Calculated properties

- a-SiO₂ (4.1 OH/nm²), tricarbonyl(2,3-dimethylbutadiene)ruthenium adsorbed on a full inhibitor layer of acetic acid (bound by AcOH + OH* → C2H3O2* + H2O; 3.4 per nm²), surface cell area 1.45 nm²: transition-state theory on optB88-vdW//r2SCAN+rVV10 (remark: not checked against measurements; one patch of a glass that a learned potential made; the slab has a lower form; with estimated vibrations) Arrhenius activation energy for molecular desorption (250 °C) 0.85 eV, log10 k_des (k_des in s⁻¹) for desorption of the intact molecule at 150 °C 8.3, log10 k_des (k_des in s⁻¹) for desorption of the intact molecule at 250 °C 10.2, log10 k_des (k_des in s⁻¹) for desorption of the intact molecule at 350 °C 11.5